When ScZrRuCu (space group Imm2) is calculated with PET-OMat-S (machine-learned potential), the highest Γ-point phonon frequency of the simulation cell is 254.7 cm^-1.

When trigonal AgInSe₂ (silver indium selenide) (space group No. 156) is calculated with PBEsol, the compression modulus is 51 GPa. When AgInSe2 (chalcopyrite, I-42d) is measured, the bulk modulus is 42 GPa.

We ran PBEsol on tetragonal CoRh₂Pt (space group No. 119) and found that its formation energy per atom is 0.0 eV/atom.

We ran r2SCAN on LaCuSi (space group I-4m2) and found that its density of states within about 0.2 eV of the Fermi energy is 0.623 states/eV per atom, its directionally averaged bare plasma frequency is 2.628 eV, its ab-plane unscreened plasma frequency is 2.664 eV, its ωp ∥ c is 2.554 eV, its ρ × λ (directional average) is 22.89 10⁻¹⁶ Ω m² and its in-plane ρ0 × λ (⊥ c) is 21.19 10⁻¹⁶ Ω m².

We ran r2SCAN on tetragonal YCu₃P (space group No. 99) and found that its formation energy per atom is -0.6 eV/atom.

When rhombohedral CaScTeSe (space group No. 160) is calculated with r²SCAN-L (remark: doubtful: it includes the strain energy of another functional's geometry), the formation energy per atom is -1.7 eV/atom.

We ran PET-OMAD-S (machine-learned potential) on orthorhombic AgScSnS₄ (space group No. 74) and found that its formation energy per atom is -0.9 eV/atom.

We ran optB86b-vdW on trigonal ordered Ga₀.₇₅Al₀.₂₅Sb (space group No. 156) and found that its formation energy per atom is -0.1 eV/atom.

We ran MACE-MPA-0 (machine-learned potential) on Ti6Rh2Mn3Co (space group I4mm) and found that its isotropic shear modulus μ (Hill approximation) is 73.54 GPa, its polycrystalline Young's modulus (Hill) is 193.3 GPa, its highest Γ-point phonon frequency of the simulation cell is 289.9 cm^-1, its ΔE_mix vs. P4/mmm Ti₃RhCo₂ and P4/mmm Ti₃RhMn₂ is -17.39 meV per atom, its Poisson's ratio from the Hill-averaged bulk and shear moduli is 0.314 and its longitudinal sound velocity vl (polycrystalline) is 6.118 km/s.

When monoclinic Sr₄GeTeI₂ (space group No. 10) (uniaxial [100] strain of +3%) is calculated with r2SCAN, the cell parameter a is 8.553 Å, the b lattice parameter is 4.716 Å, the lattice parameter c is 8.345 Å, the D_calc is 4.226 g/cm3, the average nearest-neighbour interatomic distance is 3.233 Å and the shortest center-to-vertex distance in the I coordination polyhedron is 3.505 Å.

We ran r²SCAN+D3(BJ) on Ti2Al (space group Cmcm) and found that its mean atomic volume is 16 Å^3/atom.

When cubic Cr₆AlGe (space group No. 200) is calculated with LDA, the density of states within about 0.2 eV of the Fermi energy is 0.725 states/eV per atom.

We ran SevenNet-l3i5 (machine-learned potential) on rhombohedral LuLaO₂ (space group No. 166) and found that its compression modulus is 111 GPa.

We ran LDA on monoclinic ordered Cs₀.₂Rb₀.₂Li₀.₆I (space group No. 8) (remark: doubtful: it includes the strain energy of another functional's geometry) and found that its ΔE_mix vs. C2/m Cs₂Li₃I₅ and C2/m Rb₂Li₃I₅ is 1.064 meV per atom.

When rhombohedral Bi₂S₂Se (space group No. 160) is calculated with PBEsol+D3(BJ), the formation energy per atom is -0.6 eV/atom.

When hexagonal NiRh₅ (space group No. 187) is calculated with HSE06 (remark: doubtful: it includes the strain energy of another functional's geometry), the formation energy per atom is 0.0 eV/atom.

When PbZn3Te4 (space group P-43m) is calculated with r2SCAN (remark: without LO-TO splitting), the highest phonon wavenumber at q = 0 (without LO–TO splitting) is 156 cm^-1.

We ran SevenNet-0 (machine-learned potential) on monoclinic ordered Hf₂Zr₀.₅Ti₀.₅N₂ (space group No. 10) and found that its formation energy per atom is -1.5 eV/atom.

We ran r²SCAN+rVV10 on triclinic Pb₃Sn₃Se₄S₂ (space group No. 1) and found that its hole effective mass mh* harmonically averaged over directions is 0.374 m0, its highest Γ-point phonon frequency of the simulation cell is 212.3 cm^-1 and its ΔE_mix vs. R3m PbSnSe₂ and R3m PbSnS₂ is 3.521 meV per atom.

When rhombohedral CsRbSn₂O₃ (space group No. 166) (-1.6% biaxial strain parallel to (101̄0)) is calculated with PET-OMAD-S (machine-learned potential), the frequency of the lowest Γ-point optical mode (negative values denote imaginary frequencies) is 50.01 cm^-1.

We ran r2SCAN on tetragonal ordered MgSi₀.₅Ge₀.₅As₂ (space group No. 82) and found that its me* is 0.53 m0.

We ran HSE06 on Cu2Al (space group P-3m1) and found that its formation energy per atom is -0.2 eV/atom. As measured, Cu2Al (phase not stated) has a formation enthalpy of -16.5 kcal/mol (298 K).

We ran MS0 on tetragonal TaRu₄Al₃ (space group No. 123) and found that its mean atomic volume is 14 Å^3/atom.

We ran rVV10 on In4SeS3 (space group Pm) and found that its isotropic shear modulus μ (Hill approximation) is 14.19 GPa, its polycrystalline Young's modulus (Hill) is 36.81 GPa, its highest Γ-point phonon frequency of the simulation cell is 284.3 cm^-1, its ΔE_mix vs. R3̄m InS and R3̄m InSe is 3.170 meV per atom and its Poisson's ratio from the Hill-averaged bulk and shear moduli is 0.297.